Calculated properties

At the DFT (PBEsol) level, a (010) film of TiPd intermetallic (about 11 Å thick (on the ordered crystal's own axes), with Au for the outermost Pd) shows an average DOS within approximately ±0.2 eV of the Fermi level of 1.338 states/eV per atom.
At the r2SCAN+SOC level, the (11-20) facet of tantalum tungsten molybdenum nitride (TaW$_2$MoN$_4$) (P-6m2) (5.7 Å film) shows an average DOS within approximately ±0.2 eV of the Fermi level of 0.451 states/eV per atom.
According to DFT (PBEsol), a (100) film of Au3Sn4 (about 8 Å thick (on the ordered crystal's own axes), with In for the outermost Sn) has an average DOS within approximately ±0.2 eV of the Fermi level of 0.444 states/eV per atom.
At the HSE06 hybrid DFT level, yttrium platinum germanide (YPt$_2$Ge$_2$) (P4/nmm) shows an average DOS within approximately ±0.2 eV of the Fermi level of 0.414 states/eV per atom.
According to vdW-DF-C09, a (100) film of Ca2Au2Al (about 15 Å thick (on the ordered crystal's own axes), with Hg for the outermost Au) has an average DOS within approximately ±0.2 eV of the Fermi level of 0.566 states/eV per atom.
According to DFT (PBEsol), the (10-10) facet of zirconium cobalt carbide (ZrCoC) (P-62m) (10.3 Å film) has an average DOS within approximately ±0.2 eV of the Fermi level of 0.659 states/eV per atom, a near-E$_F$ spin polarization of 6.29 % and a maximum site-projected spin moment of 0.516 Bohr magnetons.
According to DFT (PBEsol), a (11-20) film of ScInAl intermetallic (about 14 Å thick, with Cd for the outermost Al) has an average DOS within approximately ±0.2 eV of the Fermi level of 0.613 states/eV per atom.
According to r2SCAN+rVV10, Ni$_3$GeSi (11-20) (P-6m2) (9.5 Å film) has an average DOS within approximately ±0.2 eV of the Fermi level of 0.561 states/eV per atom.
According to HSE06 hybrid DFT, the (101) surface of MgTi2Ir2 (P4/mbm) (10.9 Å film) has an average DOS within approximately ±0.2 eV of the Fermi level of 0.506 states/eV per atom.
According to r2SCAN meta-GGA, the (11-20) facet of yttrium carbide (Y$_3$C$_2$) (R-3m) (7.2 Å film) has an average DOS within approximately ±0.2 eV of the Fermi level of 0.339 states/eV per atom.
At the DFT (PBEsol) level, the (110) facet of Fe$_4$PtPd$_2$Ni$_3$ intermetallic (P4mm) (3.7 Å film) shows an average DOS within approximately ±0.2 eV of the Fermi level of 1.091 states/eV per atom, a near-E$_F$ spin polarization of -53.69 % and a maximum site-projected spin moment of 3.074 Bohr magnetons.
At the HSE12 level, the (100) surface of CoAg3Cu2 (C2/m) (12.3 Å film) shows an average DOS within approximately ±0.2 eV of the Fermi level of 0.211 states/eV per atom, a near-E$_F$ spin polarization of -3.64 % and a maximum site-projected spin moment of 2.003 Bohr magnetons.
According to DFT-LDA, the (100) facet of IrCu intermetallic (C2/m) (4.3 Å film) has an average DOS within approximately ±0.2 eV of the Fermi level of 1.585 states/eV per atom.
At the r2SCAN meta-GGA level, the (11-20) surface of SrMgAu2Zn2 (P-3m1) (6.7 Å film) shows an average DOS within approximately ±0.2 eV of the Fermi level of 0.535 states/eV per atom.
According to TM, BaZnIn (C2/m) has an average DOS within approximately ±0.2 eV of the Fermi level of 0.770 states/eV per atom.
At the v2-sregTM level, Si$_3$C$_2$Ge (110) (Pmn2$_1$) (8.9 Å film) shows an average DOS within approximately ±0.2 eV of the Fermi level of 0.183 states/eV per atom.